Q: What does r2SCAN meta-GGA give for amorphous Zn₂SiO₄ with one added Cu atom (charge q = -1, EF − E_VBM = Eg/2, mean of the per-cell minimum-energy sites) (remark: not checked against measurements; a learned potential made the glass)?
A: The dissolution energy relative to bulk Cu is 2.61 eV and the solution energy relative to an isolated Cu atom is -1.29 eV.

Q: What does r2SCAN meta-GGA give for an In atom (bonded to 6 O; to 5 O without the defect; 2.82 Å from the defect) at interstitial H (charge -1; as a hydroxyl; nearest metals In at 2.6 Å, In at 2.8 Å, In at 2.8 Å, In at 2.9 Å and Ga at 3.0 Å) in amorphous In-Ga-O with In:Ga = 3:1 (remark: such values missed their lab check, which had only other elements; a learned potential made the glass; the structure isn't a minimum in HSE06; it may ionize in a larger cell; metals trap two of the electrons, and in HSE06 such forms are almost never as stable as charge +1; includes a lasting rearrangement of the glass)?
A: The ¹¹⁵In quadrupolar coupling constant C_Q is -53 MHz and the asymmetry parameter of the nuclear quadrupole interaction is 0.57.

Task: estimate the r²SCAN ΔSCF on r²SCAN+rVV10 geometries result for a surface O atom (bonded to Ru, and to C of the adsorbate; 0.9 Å above the adsorbate-free surface's top heavy atom) beside intact adsorbed thiophene on Ru(0001), with a quarter layer of O in hcp hollows (2×2) (coverage 0.99 per nm²) (remark: its lab check passed, but had no case like this; partly dissociated, with a bond stretched by over 18%; a bond of the surface opens).
Answer: oxygen 1s electron binding energy below the Fermi level after calibration against a single experimental peak 530.25 eV

Q: What does RPBE on rescaled rev-vdW-DF2 geometries give for In substituting for one Si atom 4.2 Å beneath the Ru/Si-terminated (110) surface of CsCl-type RuSi (remark: the same calculation in rev-vdW-DF2 missed its lab check on pure metals)?
A: The reaction energy of In-for-Si substitution by InH₃ gas, with 3/2 H₂(g) and solid Si as by-products is 0.61 eV.

Task: estimate the ωB97M-V//ωB97X-D3(BJ) result for the gas-phase ion-pair formation e⁻ + (SiMe2OMe)2O → CH3Si(O)(CH3)OSi(CH3)2OCH3⁺ (rearranged) + CH3⁻ + e⁻ (parent molecule: 1,3-dimethoxytetramethyldisiloxane) (remark: not checked against measurements).
Answer: 0 K thermochemical limit for the reaction 8.72 eV

Task: estimate the PBEsol + non-self-consistent spin-orbit coupling on rescaled r²SCAN geometries result for a substrate-free layer, 4.1 nm thick, parallel to the (0001) plane of Os (space group P6₃/mmc) (thickness of 19 atomic planes) (remark: a lower magnetic state may have been missed).
Answer: N(EF) 0.657 states/(eV atom)

Task: estimate the DFT-LDA result for 3L-WSe₂ in the AbA-BcB-AbA configuration (stacking written from the bottom layer up, anion sites capitalized) (remark: not checked against measurements).
Answer: separation of the closest atomic planes of layers 1 and 2 (numbered bottom to top) 3.080 angstrom and separation of the closest atomic planes of layers 2 and 3 (numbered bottom to top) 3.080 angstrom

Task: estimate the HSE06 on r²SCAN geometries result for an H atom (neighbours In at 1.77 Å (which has 5 O), In at 2.10 Å (5 O); nearest O at 2.48 and 2.65 Å) at an O vacancy holding one H (charge -1; as H on metal; the missing O was bonded to 4 In; nearest metals In at 2.0 Å, In at 2.1 Å, In at 2.2 Å, In at 2.8 Å and Ga at 3.3 Å) in amorphous In-Ga oxide (In:Ga = 1:2) (remark: such values missed their lab check, which had only other elements; a learned potential made the glass; metals trap two of the electrons, and in HSE06 such forms are almost never as stable as charge +1).
Answer: ²H QCC (C_Q) 0.056 MHz and asymmetry parameter of the nuclear quadrupole interaction 0.41

Q: What does HSE06 hybrid DFT give for a substitutional nitrogen impurity (N_O) in an amorphous oxide of In and Ga in the atomic ratio 1:5 (site: O, original bonds: O–Ga 1.87 Å, O–Ga 1.91 Å, O–Ga 1.92 Å) (remark: a learned potential made the glass; not checked against measurements, and a related check on crystals missed; one site in one model)?
A: The (1+/1-) defect level above the top of the valence band is 2.47 eV.

Task: estimate the r2SCAN meta-GGA result for an O atom (bonded to 3 Ga; 3.15 Å from the defect) at an O vacancy (charge +2; the missing O was bonded to 3 Ga; nearest metals Ga at 2.1 Å, Ga at 2.4 Å, Ga at 3.0 Å, Ga at 3.2 Å and Ga at 3.5 Å) in Ga₂O₃ (amorphous) (remark: not checked against measurements; a learned potential made the glass; the structure isn't a minimum in HSE06; includes a lasting rearrangement of the glass; without the cell's charged background, about 0.2 eV higher per unit of positive charge; with the core hole its sign may differ).
Answer: O 1s binding energy shift without final-state effects, relative to the O average in the defect-free film 0.34 eV and initial-state chemical shift of the O 1s XPS binding energy from the same atom's defect-free value 0.15 eV

Task: estimate the r²SCAN+rVV10 result for one Ru atom on unsupported 1T-PtSe₂ monolayer with one missing Pt atom (remark: this method missed its lab check; a much deeper state that heals the lattice may be missing; a lower state that displaces an atom of the sheet isn't counted).
Answer: binding strength at the deepest site, measured from the isolated atom (positive if bound) 6.43 eV, energy relative to bulk Ru at its deepest site 0.24 eV and ΔE_min (ref. adatom on pristine sheet) -3.40 eV

Task: estimate the r²SCAN+rVV10 result for an m-ZrO₂ (110) slab in vacuum (P21/c, 8 cation layers) (1 × (2 N replacing 3 O) per surface in a 39 Å² cell) (remark: not checked against measurements).
Answer: mean bond length of N bound to 4 cations (inside the film) 2.15 Å and mean Bader charge of N bound to 4 cations (inside the film) -1.68 e

Q: What does scalar-relativistic r²SCAN give for an isolated neutral Sc–Y atom pair (lowest-lying state found, rV(r)/(Z_1Z_2) in atomic units) (remark: not checked against measurements)?
A: The V(r)/[Z₁Z₂e²/(4πε₀r)] at a separation of 0.6 Å is 0.0424, the V(r)/[Z₁Z₂e²/(4πε₀r)] at a separation of 0.7 Å is 0.0303, the V(r)/[Z₁Z₂e²/(4πε₀r)] at a separation of 0.8 Å is 0.0217, the V(r)/[Z₁Z₂e²/(4πε₀r)] at a separation of 0.9 Å is 0.0153, the V(r)/[Z₁Z₂e²/(4πε₀r)] at a separation of 1 Å is 0.0109 and the V(r)/[Z₁Z₂e²/(4πε₀r)] at a separation of 1.1 Å is 0.00788.

Task: estimate the r²SCAN + spin-orbit coupling + Boltzmann transport with a constant mean free path result for GaMg (space group I4₁/a) (after r2SCAN structural relaxation) (remark: the same calculation in r2SCAN missed its lab check).
Answer: apparent carrier conc. n_Hall at 295 K (from magnitude of avg. RH) 3.50 ×10²² cm⁻³ and μH/λ at 295 K (mean free path λ in nm) 1.07 cm²/(V s)

Task: estimate the r2SCAN meta-GGA result for an O atom (neighbours Ga at 1.93 Å (which has 5 O), Ga at 1.97 Å (4 O), Ga at 1.97 Å (5 O), Zn at 2.09 Å (4 O); 3.61 Å from the defect) at an O vacancy holding one H (charge 0; as H on metal; the missing O was bonded to 1 In, 2 Ga and 1 Zn; nearest metals Ga at 1.8 Å, Zn at 2.1 Å, In at 2.3 Å, Ga at 2.5 Å and Ga at 3.5 Å) in non-crystalline In–Ga–Zn oxide with [In]:[Ga]:[Zn] = 1:4:1 (remark: not checked against measurements; a learned potential made the glass; it may ionize in a larger cell; this form is never the stable one in HSE06).
Answer: ¹⁷O Fermi contact term -97.0 MHz, oxygen-17 principal hyperfine parameter A of smallest magnitude -88.0 MHz, ¹⁷O hyperfine coupling Ayy (intermediate-magnitude principal value) -88.0 MHz and largest-magnitude ¹⁷O A-tensor principal component -114 MHz

Q: What does HSE06 hybrid DFT give for a manganese dopant on a silicon site in beta-Si₃N₄ (charge +1, spin 1, about Cs symmetry, nucleus: Si with 4 N at 1.72 to 1.78 Å, 3.02 Å from the atom with the most spin)?
A: The spin density integrated over the atom's Voronoi cell is 0.006 electrons, the integrated s spin density inside the atomic PAW sphere is 0.002 electrons and the Np↑ − Np↓ in the atom's PAW sphere is 0.004 electrons.